First-principles data

Ba3Pt3In (C2/m) / r²SCAN / average net Bader charge per Ba atom: 1.21 e / average net Bader charge per Pt atom: -1.33 e / average net Bader charge per In atom: 0.36 e